1. magnesium beryllium telluride (MgBeTe$_{2}$) (I$\bar{4}$2d): r2SCAN meta-GGA ε$_{∞}$ (r2SCAN) 5.96
2. aluminum germanide (Al$_{8}$Ge) (I4/mmm), Ge$_\text{i}$: r2SCAN meta-GGA change in cell volume induced by one extra germanium atom 33.3 Å^3, Δμ$_{tot}$ of the cell upon incorporation of a single Ge atom 0.00 μ_B
3. pyrochlore In$_{2}$Ge$_{2}$O$_{7}$, neutral v$_\text{O}$: r2SCAN meta-GGA total magnetic moment change ΔM upon vacancy formation 0.00 μ_B
4. Sc$_{5}$GeS$_{4}$ (I4/m): r2SCAN meta-GGA G 63 GPa, Young's modulus (Y) 156 GPa